compound, symmetry, functional, density of states within about 0.2 eV of the Fermi level [states/eV per atom], mean Fermi velocity [10⁵ m/s]
HfZr2N, Immm, optPBE-vdW, 0.578, 3.645